Calculations on double perovskite BiYSr2O6 with r2SCAN's harmonic phonons, and in part a learned potential's expansion of a structure that it relaxed and DFT didn't yield a zero-point shift of the gap, with r2SCAN's phonons of -558 meV, a shift of the gap at 300 K from the static crystal's, with r2SCAN's phonons of -734 meV and a signed slope of the gap against temperature near 300 K of -1.064 meV/K.